DFT results

Formula & Space group & Case & Method & Remark & Result \\
\hline
MnGe2 & I4/mcm & - & MS-PBEl & - & density of electronic states g(E) within roughly 0.2 eV on either side of the Fermi level 0.452 states/eV per atom; spin polarization near E_F -23.20 %; maximum local spin moment 2.010 μB \\
CuCN2 & R-3m & - & WC & - & density of electronic states g(E) within roughly 0.2 eV on either side of the Fermi level 0.467 states/eV per atom; Fermi-surface average of v_F 4.082 10⁵ m/s \\
Cu5Al & P2/m & - & TM & - & density of electronic states g(E) within roughly 0.2 eV on either side of the Fermi level 0.292 states/eV per atom \\
CoMoNb & P3m1 & - & PBEsol & - & density of electronic states g(E) within roughly 0.2 eV on either side of the Fermi level 1.114 states/eV per atom; Fermi-surface average of v_F 3.573 10⁵ m/s; spin polarization near E_F -9.59 %; maximum local spin moment 0.596 μB \\
ZrVCu2Pb4 & P4mm & - & SOGGA & - & density of electronic states g(E) within roughly 0.2 eV on either side of the Fermi level 0.654 states/eV per atom; spin polarization near E_F 22.22 %; maximum local spin moment 2.246 μB \\
Ta2TiZrN4 & Pmm2 & - & PBEsol & - & density of electronic states g(E) within roughly 0.2 eV on either side of the Fermi level 0.357 states/eV per atom \\
Ni2GeSi & Pmc21 & +1.6% uniaxial strain along [100], other dimensions held & PBEsol & doubtful: the k-mesh, or the interpolation on it, may be too coarse & density of electronic states g(E) within roughly 0.2 eV on either side of the Fermi level 0.275 states/eV per atom \\
HfTiVTe6 & P3m1 & +0.8% biaxial strain in the (0001) plane & rev-vdW-DF2 & - & density of electronic states g(E) within roughly 0.2 eV on either side of the Fermi level 0.569 states/eV per atom; spin polarization near E_F 39.93 %; maximum local spin moment 1.376 μB; E_strain 0.958 meV atom⁻¹; average in-plane stress (σ_xx + σ_yy)/2 (tensile > 0) 0.693 GPa \\
Mo2TiS2Se4 & P3m1 & - & r2SCAN+D3(BJ) & - & density of electronic states g(E) within roughly 0.2 eV on either side of the Fermi level 0.256 states/eV per atom \\
CdO & Fm-3m & -1.6% (001) biaxial strain & r2SCAN+D4 & - & density of electronic states g(E) within roughly 0.2 eV on either side of the Fermi level 0.037 states/eV per atom \\
Co2PdB & Cmcm & - & GAM & - & density of electronic states g(E) within roughly 0.2 eV on either side of the Fermi level 0.858 states/eV per atom; spin polarization near E_F -57.73 %; maximum local spin moment 1.510 μB \\
Al5N2P2Bi & I-4m2 & - & HSE06 & doubtful & density of electronic states g(E) within roughly 0.2 eV on either side of the Fermi level 0.193 states/eV per atom \\
AlCo5IrMo & Amm2 & -0.5% (100) biaxial strain & rSCAN & doubtful: the average over energy may be far from the value at the Fermi level itself, and can even change the other way & density of electronic states g(E) within roughly 0.2 eV on either side of the Fermi level 1.100 states/eV per atom \\
Fe7Co & Fm-3m & - & r2SCAN & - & density of electronic states g(E) within roughly 0.2 eV on either side of the Fermi level 0.856 states/eV per atom; spin polarization near E_F -71.99 %; maximum local spin moment 2.908 μB \\
CdI2-type PdTe2 & - & +1.5% [0001]/[1-100] shear strain & HSE06 & - & density of electronic states g(E) within roughly 0.2 eV on either side of the Fermi level 0.371 states/eV per atom; Fermi-surface average of v_F 6.670 10⁵ m/s; E_strain 0.572 meV atom⁻¹; shear stress component 0.440 GPa \\
RuCrNb2 & Fm-3m & - & rSCAN & - & density of electronic states g(E) within roughly 0.2 eV on either side of the Fermi level 0.431 states/eV per atom \\